intermetallic Ca2Au7Zn12 (P-6) was studied in DFT (r2SCAN), where its DOS(E_F) equals 0.34 per eV per atom.
intermetallic SrPd2Al2 (I4/mmm) was studied in DFT (r2SCAN), where its DOS(E_F) equals 0.44 per eV per atom.